{"formula": "short-circuited IrAl(110)/wurtzite AlN(0001)/IrAl(110) capacitor", "case": "8 cation planes thick, CsCl-type IrAl strained to fit the film, abrupt single-domain model, polarized from bottom to top, with one N vacancy in the outermost layer at the top interface, one per 83 Å², neutral cell, planes counted from the interface that the polarization points away from", "xc": "r2SCAN+rVV10", "remark": "not checked against measurements; the electrode is strained by up to 5.8%", "average cation Bader charge in cation layer 7 [e]": 2.32, "average cation Bader charge in cation layer 8 [e]": 2.18}
{"formula": "shorted FeCAP made of (001)-oriented Pca21 Hf0.5Zr0.5O2 and W(110) electrodes", "case": "8 cation planes thick, ordered alloy, bcc W strained to fit the film, abrupt single-domain model, polarization counted from cubic fluorite, polarized from bottom to top, with one added O atom in the bottom electrode, one per 79 Å², neutral cell, planes counted from the interface that the polarization points away from", "xc": "r2SCAN+rVV10", "remark": "not checked against measurements; the added atom left the layer that it was put in", "average cation Bader charge in cation layer 7 [e]": 2.66, "average cation Bader charge in cation layer 8 [e]": 2.28}
{"formula": "short-circuited TiB2(0001)/Zn0.67Mg0.33O(0001)/TiB2(0001) capacitor with a wurtzite film and B-terminated electrodes", "case": "8-cation-plane film, minority cations ordered in zigzag chains, AlB2-prototype TiB2 strained to the film's in-plane lattice, idealized abrupt single-domain geometry, layer index increasing along P", "xc": "r2SCAN+rVV10", "remark": "not checked against measurements; the electrode is strained by up to 7.3%; an electrode reconstructed", "average cation Bader charge in cation layer 7 [e]": 1.41, "average cation Bader charge in cation layer 8 [e]": 1.35}
{"formula": "parallel-plate capacitor of wurtzite-type AlN(0001) with both Cr(001) plates grounded", "case": "8 cation planes thick, bcc Cr strained to fit the film, abrupt single-domain model, planes counted from the interface that the polarization points away from", "xc": "r2SCAN+rVV10", "remark": "not checked against measurements", "average cation Bader charge in cation layer 7 [e]": 2.39, "average cation Bader charge in cation layer 8 [e]": 1.99}
{"formula": "ferroelectric Pca2_1 Hf0.5Zr0.5O2(001) film sandwiched between Ta-terminated TaN(111) electrodes under short-circuit conditions", "case": "8 cation planes thick, ordered alloy, rock-salt TaN strained to fit the film, abrupt single-domain model, polarization counted from cubic fluorite, with 1/2 O added and 1/2 H added for each outermost cation at its top interface, polarized toward the top interface, planes counted from the interface that the polarization points away from", "xc": "r2SCAN+rVV10", "remark": "not checked against measurements; an electrode reconstructed", "average cation Bader charge in cation layer 7 [e]": 2.66, "average cation Bader charge in cation layer 8 [e]": 2.48}
{"formula": "a shorted capacitor of tetragonal (P4mm) PbZr0.5Ti0.5O3 (001) between Ni(001) electrodes", "case": "16 cation planes thick, ending in (Zr,Ti)O2 below and PbO above, ordered alloy, fcc Ni strained to fit the film, single domain, polarized away from the top interface, planes counted from the interface that the polarization points away from", "xc": "r2SCAN+rVV10", "remark": "not checked against measurements; an interface reacted", "average cation Bader charge in cation layer 7 [e]": 1.40, "average cation Bader charge in cation layer 8 [e]": 2.46, "average cation Bader charge in cation layer 9 [e]": 1.40, "average cation Bader charge in cation layer 10 [e]": 2.46, "average cation Bader charge in cation layer 11 [e]": 1.40, "average cation Bader charge in cation layer 12 [e]": 2.46}
{"formula": "zero-bias junction of w-Al0.67Sc0.33N(0001) with Ti-terminated TiN(111) on both sides", "case": "8 cation planes thick, ordered alloy with zigzag chains of the rarer cation, rock-salt TiN strained to fit the film, abrupt single-domain model, with W in place of the metal of the electrode's first plane at its top interface, polarized away from the top interface, planes counted from the interface that the polarization points away from", "xc": "r2SCAN+rVV10", "remark": "not checked against measurements; the electrode is strained by up to 5.6%; an electrode reconstructed", "average cation Bader charge in cation layer 7 [e]": 2.22, "average cation Bader charge in cation layer 8 [e]": 1.71}